## SrRhTeO6 (space group P312, trigonal)
r2SCAN results
volume per atom: 14.1 Å³ per atom

## ordered PbZr0.75Ti0.25O3 (space group P1, triclinic)
r2SCAN results
volume per atom: 14.1 Å³ per atom